| Crystal | Space group | System | Method | Result | experiment |
|---|---|---|---|---|---|
| Gd₂Cu₂In | P4/mbm | - | r2SCAN | calculated band gap 0.00 eV | - |
| SrTi(BO3)2 | P63/m | - | r2SCAN | net magnetic moment 0.00 μB/atom | - |
| ZnHfNb₂O₈ | P2 | - | r2SCAN | net magnetic moment 0.00 μB/atom | - |
| NaYSe2 | R-3m | - | r2SCAN | shear modulus 28 GPa; Young's modulus 69 GPa | - |
| Li₃Cr₅O₈ | Pm | - | r2SCAN+U | volume 9.6 Å³/atom | - |
| ordered Cs₀.₅Na₂.₅As | P3m1 | - | r2SCAN+rVV10 | net magnetic moment 0.00 μB/atom | - |
| FeTc₃O₁₂ | R3̄c | - | r2SCAN | net magnetic moment 0.00 μB/atom | - |
| W₃CoB | Cmcm | NSP calculation | r2SCAN | bulk modulus 306 GPa | - |
| ilmenite-type LiNbO3 | R-3 | - | HSE06 | calculated band gap 5.62 eV | LiNbO3 (R3c): band gap 4.0 eV (approximate) |
| LiHg₂Br₅ | Cm | - | r2SCAN+rVV10 | net magnetic moment 0.00 μB/atom | - |
| ordered AgFeTe₀.₅Se₁.₅ | C2 | - | HSE06 | volume 25.9 Å³/atom | - |
| LiCo₂Pd₄Cu | R3̄m | - | r2SCAN | density 9.55 g/cm³; energy above competing phases 51 meV/atom; cohesive energy 4.04 eV/atom; states at Fermi level 0.72 per eV per atom | - |
| ReP₃ | Pnma | - | r2SCAN | net magnetic moment 0.00 μB/atom | - |
| Cd₂P₃I | C2/c | - | r2SCAN+D4 | net magnetic moment 0.00 μB/atom | - |
| rubidium hexafluoroniobate | R3m | - | PBE | density 1.83 g/cm³; energy above competing phases 35 meV/atom; cohesive energy 4.99 eV/atom | - |
| LaAuBiSb | P4/nmm | - | r2SCAN | formation energy -0.82 eV/atom | - |